First-principles data

* SrB6 [Pm-3m, no. 221]: r²SCAN lattice parameter a 4.191 Å, density 3.441 g/cm³, mean nearest-neighbor separation 1.901 Å, separation of the closest pair of atoms 1.703 Å; vs lab value: a = 4.2 Å (CaB6 type (D21)), density = 3.44 g/cm³ (cubic)
* Ga6SeS5 [Cm, no. 8], 2D slab, 2-layer: PBE0@PBE (remark: doubtful) ionization potential 6.77 eV
* paraelectric SbSI, neutral vacant S site (Va_S), relative to the pure elements, supercell of 24 atoms: r²SCAN+rVV10 (remark: doubtful: it includes the strain energy of another functional's geometry) energy of formation 1.59 eV
* B3 AlSb (110) surface, t_film = 10.9 Å: PBEsol E_vac − E_CBM 4.43 eV; vs lab value: electron affinity = 3.65 eV (single crystal, (110) face, photoelectric threshold minus gap)